First-principles data

DFT-PBEsol gives Hf2Rh in I4/mcm, no. 140 a lowest optical phonon at the zone centre (negative if imaginary) of 72.22 cm⁻¹.
DFT-r2SCAN predicts that CaF6Re in R-3, no. 148 has a lowest optical phonon at the zone centre (negative if imaginary) of 77.13 cm⁻¹.